First-principles data

Formula  Symmetry  Functional  Result
Pd5Ge  C2/m  r2SCAN meta-GGA  elastic constant (C46) 17.1 GPa
Tl2Pb3USe6  C2/m  r2SCAN+rVV10  mean Bader charge (Tl) 0.53 e; mean Bader charge (Pb) 0.95 e; mean Bader charge (U) 1.95 e; mean Bader charge (Se) -0.98 e
BaSb2Te4  Fdd2  r2SCAN+rVV10  volume 36.4 Å³/atom
CsCl-type iron monosilicide  -  r2SCAN meta-GGA  permittivity at 633 nm (ε1) 14; permittivity at 633 nm (ε2) 15